## Ru (0001), bare, HfI4 adsorbed on a full inhibitor layer of butanal (bound by butanal → C4H7O* + ½ H2; 3.8 per nm²), less one molecule per cell,, 1.57 nm² supercell
r2SCAN+rVV10 results
shortest iodine–ruthenium distance, from the molecule to the surface: 2.67 Å
nearest-neighbour distance from the molecule's Hf to inhibitor O: 1.98 Å
vertical position of the precursor's Hf atom relative to the topmost non-hydrogen atom of the unperturbed layer, positive above: -0.3 Å
net Bader charge of the adsorbed molecule: 0.25 e